First-principles data

At the B3LYP-D4/C-PCM level, the intermediate formed during In–O scission of the In$_{2}$O$_{3}$ model cluster In(OH)$_{2}$(H$_{2}$O)-OIn(OH)$_{2}$(H$_{2}$O) by aqueous HCl (3 further explicit waters, etchant at 1 mol/L, its parts already together, a path on which the metal first binds the new group; at this point: with the bond whole and a new group other than water on the metal) shows a ∠(new ligand–central atom–leaving group) of 173 deg.
According to B3LYP-D4/C-PCM, the reaction intermediate of aqueous Ti–N bond cleavage by HF in Ti(OH)$_{3}$-NH$_{2}$, a molecular cluster representing the oxidized surface of Ti nitride (3 further explicit waters, etchant at 1 mol/L, a path on which the metal first binds the new group; at this point: with the bond whole and a new group other than water on the metal) has a ∠(new ligand–central atom–leaving group) of 157 deg.